Crystal	Space group	Case	expt.	Method	Result
lautite (CuAsS)	-	-	CuAsS (lautite, Pna21): density = 4.818 g/cm³ (calculated from X-ray cell)	r2SCAN+rVV10	ρ 4.96 g/cc; E_hull (compound itself excluded from the hull) -10 meV/atom; atomization energy per atom 3.66 eV/atom; Fermi-level density of states 0.02 per eV per atom
Y2Pt8B	Amm2	-	-	r²SCAN	ρ 15.40 g/cc; E_hull (compound itself excluded from the hull) 32 meV/atom; atomization energy per atom 6.30 eV/atom; Fermi-level density of states 0.40 per eV per atom
Dy2Fe14Al3	R3m, no. 160	-	-	r²SCAN	ρ 7.35 g/cc; E_hull (compound itself excluded from the hull) 20 meV/atom; Fermi-level density of states 0.57 per eV per atom
CeCr2Si2C	P4/mmm, no. 123	-	-	r²SCAN	ρ 6.06 g/cc; E_hull (compound itself excluded from the hull) -36 meV/atom; atomization energy per atom 5.09 eV/atom; Fermi-level density of states 0.75 per eV per atom
BaPd3Au2	P6/mmm	-	-	r²SCAN	ρ 11.37 g/cc; E_hull (compound itself excluded from the hull) -10 meV/atom; Fermi-level density of states 0.48 per eV per atom
CsKAg2Te2	P-3m1, no. 164	-	-	r2SCAN+rVV10	ρ 5.30 g/cc; E_hull (compound itself excluded from the hull) -1 meV/atom; atomization energy per atom 2.93 eV/atom
Y5SeS5	C2/m, no. 12	-	-	r²SCAN	ρ 4.40 g/cc; E_hull (compound itself excluded from the hull) 33 meV/atom; atomization energy per atom 5.74 eV/atom; Fermi-level density of states 0.30 per eV per atom
BaY2O4	Pnma	-	-	r2SCAN+rVV10	ρ 5.83 g/cc; E_hull (compound itself excluded from the hull) -38 meV/atom; atomization energy per atom 6.82 eV/atom
Cu2ZnGeTe3S	Cm, no. 8	-	-	r²SCAN	ρ 5.69 g/cc; E_hull (compound itself excluded from the hull) 60 meV/atom; atomization energy per atom 3.15 eV/atom
Fe5Ni	P-3m1	-	-	r²SCAN	ρ 8.08 g/cc; E_hull (compound itself excluded from the hull) 8 meV/atom; atomization energy per atom 4.70 eV/atom; Fermi-level density of states 0.41 per eV per atom
CaHgO2	R-3m, no. 166	-	-	r²SCAN	ρ 6.56 g/cc; E_hull (compound itself excluded from the hull) -110 meV/atom; atomization energy per atom 3.98 eV/atom
ScIr2Si2	I4/mmm	-	-	r²SCAN	ρ 10.33 g/cc; E_hull (compound itself excluded from the hull) -4 meV/atom; atomization energy per atom 6.58 eV/atom; Fermi-level density of states 0.38 per eV per atom
MgMo2O7	P2/c, no. 13	-	-	r2SCAN+U	ρ 3.58 g/cc; E_hull (compound itself excluded from the hull) 47 meV/atom
Ti5MoZn4	P4/mmm	-	-	r²SCAN	ρ 6.36 g/cc; E_hull (compound itself excluded from the hull) 20 meV/atom; atomization energy per atom 3.71 eV/atom; Fermi-level density of states 0.55 per eV per atom
Ti2Co6C	Fm-3m, no. 225	-	-	r²SCAN	ρ 8.09 g/cc; E_hull (compound itself excluded from the hull) 110 meV/atom; atomization energy per atom 5.22 eV/atom; Fermi-level density of states 0.26 per eV per atom
BaTi2As2O	P4/mmm, no. 123	-	-	r²SCAN	ρ 5.48 g/cc; E_hull (compound itself excluded from the hull) -36 meV/atom; atomization energy per atom 5.14 eV/atom; Fermi-level density of states 0.12 per eV per atom
Ta5Mo	P4/mmm, no. 123	-	-	r²SCAN	ρ 15.76 g/cc; E_hull (compound itself excluded from the hull) 17 meV/atom; atomization energy per atom 7.64 eV/atom; Fermi-level density of states 1.05 per eV per atom
SrPd4As2	Cmmm, no. 65	-	-	r²SCAN	ρ 8.45 g/cc; E_hull (compound itself excluded from the hull) 32 meV/atom; atomization energy per atom 4.09 eV/atom; Fermi-level density of states 0.40 per eV per atom
Hg5Ga2Te8	I-4m2	-	Hg5Ga2Te8 (sphalerite type, F-43m): density = 7.3305 g/cm³ (X-ray density)	r2SCAN+rVV10	ρ 7.24 g/cc; E_hull (compound itself excluded from the hull) 5 meV/atom; atomization energy per atom 2.23 eV/atom
CuAs2O6	C2/m, no. 12	-	-	r²SCAN	ρ 5.75 g/cc; E_hull (compound itself excluded from the hull) -11 meV/atom; atomization energy per atom 4.12 eV/atom
Na2Zn2Al	Immm, no. 71	-	-	r²SCAN	ρ 3.10 g/cc; E_hull (compound itself excluded from the hull) 45 meV/atom; atomization energy per atom 1.74 eV/atom; Fermi-level density of states 0.29 per eV per atom
ErSiO	R-3m	-	-	r2SCAN+rVV10	ρ 7.08 g/cc; E_hull (compound itself excluded from the hull) -4 meV/atom
TaV2C	Cmcm, no. 63	-	-	r²SCAN	ρ 9.71 g/cc; E_hull (compound itself excluded from the hull) 92 meV/atom; atomization energy per atom 6.63 eV/atom; Fermi-level density of states 0.56 per eV per atom
Sc2GeO5	Amm2	-	-	r²SCAN	ρ 4.14 g/cc; E_hull (compound itself excluded from the hull) 114 meV/atom; atomization energy per atom 6.27 eV/atom
Hf3Co4Si4	Immm, no. 71	spin polarization neglected	-	r²SCAN	ρ 9.78 g/cc; atomization energy per atom 5.88 eV/atom; Fermi-level density of states 0.696 per eV per atom
Mg2ZnTe3	Cmc21, no. 36	-	-	r2SCAN+rVV10	ρ 4.35 g/cc; E_hull (compound itself excluded from the hull) 13 meV/atom; atomization energy per atom 2.97 eV/atom
CaCd7Te8	F-43m, no. 216	-	-	r2SCAN+rVV10	ρ 5.37 g/cc; E_hull (compound itself excluded from the hull) 61 meV/atom; atomization energy per atom 2.60 eV/atom
In3Se2S2	Cm	-	-	r2SCAN+rVV10	ρ 5.19 g/cc; E_hull (compound itself excluded from the hull) 69 meV/atom; atomization energy per atom 3.43 eV/atom
V3AsN	Cmcm, no. 63	-	-	r²SCAN	ρ 6.62 g/cc; E_hull (compound itself excluded from the hull) 61 meV/atom; atomization energy per atom 5.19 eV/atom; Fermi-level density of states 0.60 per eV per atom
pyrite-type MgSe2	Pa-3, no. 205	-	-	r2SCAN+rVV10	ρ 4.53 g/cc; E_hull (compound itself excluded from the hull) -22 meV/atom; atomization energy per atom 3.41 eV/atom
AsTeS3	P21/m	-	-	r2SCAN+rVV10	ρ 4.05 g/cc; E_hull (compound itself excluded from the hull) 133 meV/atom; atomization energy per atom 2.91 eV/atom; Fermi-level density of states 0.32 per eV per atom
AsHS2	Pna21	-	-	r²SCAN	ρ 2.74 g/cc; E_hull (compound itself excluded from the hull) 2 meV/atom; atomization energy per atom 2.95 eV/atom